## hexagonal LaAgNi (space group P-6m2, #187)
DFT-PBE results
ρ_calc: 7.513 g/cm³
average nearest-neighbor distance: 2.801 angstrom
lattice parameter along the a axis: 4.477 angstrom
unit-cell parameter c: 3.890 angstrom
average distance from the Ni site to its 3 nearest neighbors: 2.585 angstrom